Calculated properties

O vacancy near the interface of SiO2 on Si0.75Ge0.25(110) strained to Si, within a-SiO2, 2.4 Å beyond interface 1, first shell of 2 Si by r2SCAN (remark: one site in one model; one charge is only metastable; the same calculation in HSE06 missed its lab check) => thermodynamic charge transition level ε(+1/0) referenced to the Si0.75Ge0.25 valence band maximum -2.82 eV